Au2PdFe [No. 123] by r2SCAN meta-GGA => incompressibility 160 GPa